Computed values

formula & symmetry & system & theory & remark & result \\
\hline
PbHgS2 & No. 38 & - & DFT-LDA & - & density of states within about 0.2 eV of the Fermi level 0.366 states/eV per atom; mean Fermi velocity 3.936 10⁵ m/s \\
zinc blende GeC & - & +3.6% uniaxial strain along [111] & r²SCAN & without LO-TO splitting & highest zone-center phonon frequency 666 cm-1 \\
HfSSe & P3m1 & - & GW (G0W0 from LDA) & - & theoretical smallest direct gap 2.256 eV \\
1T-VS2 & No. 164 & on the lattice of TaS2 & DFT-LDA & - & net magnetic moment 0.2 μB/atom \\
Sr2RuSnO6 & No. 123 & at 5 GPa & AM05 & - & density of states within about 0.2 eV of the Fermi level 0.465 states/eV per atom; largest spin moment on one atom 0.000 μB \\
TaCo & Pm-3m & - & GGA-PBEsol & not the ground state; doubtful & bulk modulus 168 GPa \\
LaGe2TaO8 & No. 119 & - & B3LYP & - & theoretical smallest direct gap 4.999 eV \\
B2 CoGa & No. 221 & +1% biaxial strain in the (110) plane & SevenNet-0 (machine-learned potential) & - & energy relative to the unstrained cell 2.104 meV/atom; mean in-plane stress, positive in tension 2.694 GPa \\